crystal  space group  method  remark  energy of mixing from CaF2 and HgF2 in the Fm-3m structure [meV/atom]
CaF<sub>8</sub>Hg<sub>3</sub>  Pm-3m  HSE06 hybrid DFT  doubtful: it includes the strain energy of another functional's geometry  -0.591